Calculated properties

monoclinic CdPbSe₂ in C2/m by PBEsol => GH 25.44 GPa, VRH Young's modulus 66.82 GPa, max. Γ phonon freq. (computed cell) 157.7 1/cm, mixing energy relative to PbSe and CdSe in the Fm3̄m structure 9.379 meV/atom, Poisson's ratio (Hill) 0.313, polycrystalline longitudinal elastic wave velocity vl 3.453 km/s
trigonal Ta₂Si₃C₅ in P3m1, -2.25% uniaxial strain along [0001], other dimensions held by PBEsol => lowest optical phonon frequency at Γ (imaginary shown as negative) 58.67 1/cm
monoclinic SrCN₂ in C2/m by LDA => theoretical VBM–CBM gap 3.04 eV
tetragonal NiCu₈ in I4/mmm by r2SCAN+rVV10 => density of states within about 0.2 eV of the Fermi energy 0.325 states/eV per atom
hexagonal ZrAuCu in P6̄m2 by HSE06 (remark: doubtful: it includes the strain energy of another functional's geometry) => formation energy per atom -0.36 eV atom⁻¹
RuCu2Al in F-43m by HSE06 => density of states within about 0.2 eV of the Fermi energy 0.228 states/eV per atom, mean magnitude of the group velocity on the Fermi surface 7.606 10⁵ m/s
rhombohedral Mo₂TiTe₆ in R3̄ by rVV10 => lowest optical phonon frequency at Γ (imaginary shown as negative) -49.96 1/cm
rhombohedral SrCdAsI in R3̄m by LDA (VWN) => CBM effective mass 0.11 m_0
wurtzite InSb, +1.5% shear strain between [0001] and [1-100] by HSE06 (remark: doubtful: the gap is so narrow that the bands may be crossed or inverted) => theoretical minimum direct band gap 0.121 eV [experiment: unstrained InSb (cubic, F-43m): band gap 0.18 eV (300 K)]
monoclinic In₃GaN₂As₂ in Cm, +1% biaxial strain in the (010) plane by GAM (remark: without LO-TO splitting) => highest-frequency Γ mode without LO–TO splitting 452 1/cm
BaIr2Si2 in I4/mmm by PBEsol => 300 K lattice-scattering resistivity in the basal plane 27.81 uOhm cm, 300 K lattice-scattering resistivity along c 11.16 uOhm cm, electron-phonon coupling constant λ 0.189, electron mean free path λ (300 K) 14.45 nm
LaRhSi2 in R-3m by PBEsol => lowest optical phonon frequency at Γ (imaginary shown as negative) 128.5 1/cm, 300 K lattice-scattering resistivity in the basal plane 26.39 uOhm cm, 300 K lattice-scattering resistivity along c 48.44 uOhm cm, electron-phonon coupling constant λ 0.356, electron mean free path λ (300 K) 6.887 nm
orthorhombic LaCoC₂ in Amm2 by PBEsol => formation energy per atom -0.32 eV atom⁻¹
trigonal TaMoSe₂Te₂ in P3m1, +0.8% biaxial strain in the (0001) plane by r2SCAN+rVV10 => density of states within about 0.2 eV of the Fermi energy 0.477 states/eV per atom, strain energy per atom 1.699 meV/atom, average in-plane stress (σxx + σyy)/2 (tensile > 0) 1.415 GPa
RhCu3 in Pmmm, on the lattice of AuCu3 by SCAN+rVV10 => spin polarization near the Fermi level -36.70 %, maximum local spin moment 0.621 μ_B
cubic K₂TiRuO₆ in Fm3̄m by HSE06 (remark: without LO-TO splitting) => highest-frequency Γ mode without LO–TO splitting 831 1/cm